Calculated properties

When rhombohedral ScAuS₂ (R-3m) is calculated with DFT (r2SCAN), the bulk over shear modulus is 3.82, the longitudinal sound speed is 4.14 km/s, the transverse sound speed is 1.82 km/s, the mean sound speed is 2.06 km/s, the Debye temperature is 216 K and the minimum lattice thermal conductivity is 0.54 W/(m K).
When tetragonal InAuSe₂ (I-42m) is calculated with r2SCAN+rVV10, the bulk over shear modulus is 3.03, the longitudinal sound speed is 2.33 km/s, the transverse sound speed is 1.12 km/s, the mean sound speed is 1.25 km/s, the Debye temperature is 123 K and the minimum lattice thermal conductivity is 0.28 W/(m K).
When tetragonal In₈AgY₂ (P4/mmm) is calculated with DFT (r2SCAN) (remark: metallic, and in good metals electrons carry most of the heat), the bulk over shear modulus is 2.58, the longitudinal sound speed is 3.50 km/s, the transverse sound speed is 1.77 km/s, the mean sound speed is 1.98 km/s, the Debye temperature is 203 K and the minimum lattice thermal conductivity is 0.46 W/(m K).
When monoclinic Hf₄NSe₅ (C2/m) is calculated with DFT (r2SCAN) (remark: metallic, and in good metals electrons carry most of the heat), the bulk over shear modulus is 1.33, the longitudinal sound speed is 3.94 km/s, the transverse sound speed is 2.42 km/s, the mean sound speed is 2.67 km/s, the Debye temperature is 290 K and the minimum lattice thermal conductivity is 0.65 W/(m K).
We ran DFT (r2SCAN) on tetragonal In₃AgTi₄ (I4/mmm) (remark: metallic, and in good metals electrons carry most of the heat) and found that its bulk over shear modulus is 1.74, its longitudinal sound speed is 5.05 km/s, its transverse sound speed is 2.88 km/s, its mean sound speed is 3.20 km/s, its Debye temperature is 358 K and its minimum lattice thermal conductivity is 0.85 W/(m K).
When monoclinic Fe₂Hf₃Sc₂ (C2/m) is calculated with DFT (r2SCAN) (remark: metallic, and in good metals electrons carry most of the heat), the bulk over shear modulus is 2.23, the longitudinal sound speed is 4.09 km/s, the transverse sound speed is 2.16 km/s, the mean sound speed is 2.42 km/s, the Debye temperature is 269 K and the minimum lattice thermal conductivity is 0.65 W/(m K).
When orthorhombic Ga₂Rh₂Ba (Fddd) is calculated with DFT (r2SCAN) (remark: metallic, and in good metals electrons carry most of the heat), the bulk over shear modulus is 2.74, the longitudinal sound speed is 4.03 km/s, the transverse sound speed is 2.00 km/s, the mean sound speed is 2.24 km/s, the Debye temperature is 240 K and the minimum lattice thermal conductivity is 0.58 W/(m K).
We ran DFT (r2SCAN) on tetragonal Pt₂TaTi₅ (P-4m2) (remark: metallic, and in good metals electrons carry most of the heat) and found that its bulk over shear modulus is 2.16, its longitudinal sound speed is 5.14 km/s, its transverse sound speed is 2.75 km/s, its mean sound speed is 3.07 km/s, its Debye temperature is 362 K and its minimum lattice thermal conductivity is 0.93 W/(m K).
When Ba2IrH5 (I4mm) is calculated with DFT (r2SCAN), the bulk over shear modulus is 1.98, the longitudinal sound speed is 3.29 km/s, the transverse sound speed is 1.81 km/s, the mean sound speed is 2.02 km/s, the Debye temperature is 236 K and the minimum lattice thermal conductivity is 0.60 W/(m K).
We ran DFT (r2SCAN) on Hf3RhC (Cmcm) (remark: metallic, and in good metals electrons carry most of the heat) and found that its bulk over shear modulus is 2.62, its longitudinal sound speed is 4.51 km/s, its transverse sound speed is 2.27 km/s, its mean sound speed is 2.54 km/s, its Debye temperature is 296 K and its minimum lattice thermal conductivity is 0.77 W/(m K).
We ran DFT (r2SCAN) on tetragonal Ru₂CeP₂ (I4/mmm) (remark: metallic, and in good metals electrons carry most of the heat) and found that its bulk over shear modulus is 1.38, its longitudinal sound speed is 5.77 km/s, its transverse sound speed is 3.50 km/s, its mean sound speed is 3.87 km/s, its Debye temperature is 456 K and its minimum lattice thermal conductivity is 1.1 W/(m K).
We ran r2SCAN+U on tetragonal CrLaBaO₄ (I4mm) and found that its bulk over shear modulus is 1.90, its longitudinal sound speed is 6.09 km/s, its transverse sound speed is 3.39 km/s, its mean sound speed is 3.77 km/s, its Debye temperature is 465 K and its minimum lattice thermal conductivity is 1.2 W/(m K).